First-principles data

Q: What does r²SCAN give for tetragonal ZrGeTe [P4/nmm, tetragonal]?
A: The Tc with μ* = 0.10 is 0.00 K and the Tc with μ* = 0.16 is 0.00 K.

Task: estimate the r²SCAN result for hexagonal Al₅Mo [P6₃22, hexagonal].
Answer: Tc with μ* = 0.10 0.00 K and Tc with μ* = 0.16 0.00 K

Task: estimate the r²SCAN result for Zr5Ga3O [P63/mcm].
Answer: Tc with μ* = 0.10 7.3 K and Tc with μ* = 0.16 4.4 K

Q: What does r²SCAN give for eta-MgZn2 [P63/mmc]?
A: The Tc with μ* = 0.10 is 0.11 K and the Tc with μ* = 0.16 is 0.00 K.

Q: What does r²SCAN give for orthorhombic In₂NiY [Cmcm, orthorhombic]?
A: The Tc with μ* = 0.10 is 0.00 K and the Tc with μ* = 0.16 is 0.00 K.

Q: What does r²SCAN give for hexagonal InMg₂ [P-62m, hexagonal]?
A: The Tc with μ* = 0.10 is 0.48 K and the Tc with μ* = 0.16 is 0.00 K.

Task: estimate the PBEsol + SOC result for orthorhombic CuIr₂La₂ [Immm, orthorhombic].
Answer: Tc with μ* = 0.10 2.3 K and Tc with μ* = 0.16 1.0 K

Task: estimate the r²SCAN result for tetragonal Sc₂O [I4₁/amd, tetragonal].
Answer: Tc with μ* = 0.10 0.00 K and Tc with μ* = 0.16 0.00 K

Q: What does PBEsol + SOC give for tetragonal TiSb₂ [I4/mcm, tetragonal]?
A: The Tc with μ* = 0.10 is 0.00 K and the Tc with μ* = 0.16 is 0.00 K.

Q: What does r²SCAN give for Pt2Te3 [R-3m]?
A: The Tc with μ* = 0.10 is 0.00 K and the Tc with μ* = 0.16 is 0.00 K.

Q: What does r²SCAN give for hexagonal SnZnLa [P6₃/mmc, hexagonal]?
A: The Tc with μ* = 0.10 is 0.00 K and the Tc with μ* = 0.16 is 0.00 K.

Task: estimate the r²SCAN result for tetragonal Ni₂Ta [I4/mmm, tetragonal].
Answer: Tc with μ* = 0.10 0.11 K and Tc with μ* = 0.16 0.00 K

Task: estimate the r²SCAN result for La3NiPd2Sn3 [P-62m].
Answer: Tc with μ* = 0.10 0.00 K and Tc with μ* = 0.16 0.00 K

Q: What does r²SCAN give for tetragonal GaZr [I4₁/amd, tetragonal]?
A: The Tc with μ* = 0.10 is 0.00 K and the Tc with μ* = 0.16 is 0.00 K.

Task: estimate the r²SCAN result for orthorhombic AlLa [Cmcm, orthorhombic].
Answer: Tc with μ* = 0.10 0.00 K and Tc with μ* = 0.16 0.00 K

Task: estimate the r²SCAN result for hexagonal Pd₅Ca [P6/mmm, hexagonal].
Answer: Tc with μ* = 0.10 0.71 K and Tc with μ* = 0.16 0.14 K

Task: estimate the r²SCAN result for Nb8In [I4/mmm].
Answer: Tc with μ* = 0.10 11 K and Tc with μ* = 0.16 7.4 K

Q: What does r²SCAN give for Sr3Mg3In8 [Immm]?
A: The Tc with μ* = 0.10 is 0.31 K and the Tc with μ* = 0.16 is 0.00 K.

Q: What does r²SCAN give for orthorhombic IrRhLa [Imma, orthorhombic]?
A: The Tc with μ* = 0.10 is 0.00 K and the Tc with μ* = 0.16 is 0.00 K.

Task: estimate the r²SCAN result for hexagonal AuPdSr₂As₂ [P-6m2, hexagonal].
Answer: Tc with μ* = 0.10 0.00 K and Tc with μ* = 0.16 0.00 K

Q: What does r²SCAN give for filled skutterudite Ru₄YP₁₂?
A: The Tc with μ* = 0.10 is 7.1 K and the Tc with μ* = 0.16 is 3.3 K.

Task: estimate the r²SCAN result for GaZr3N2 [P63/mmc].
Answer: Tc with μ* = 0.10 6.4 K and Tc with μ* = 0.16 2.8 K

Task: estimate the r²SCAN result for rhombohedral Zr₃O [R32, rhombohedral].
Answer: Tc with μ* = 0.10 0.00 K and Tc with μ* = 0.16 0.00 K

Task: estimate the r²SCAN result for orthorhombic Cu₄LaCa [Immm, orthorhombic].
Answer: Tc with μ* = 0.10 0.83 K and Tc with μ* = 0.16 0.19 K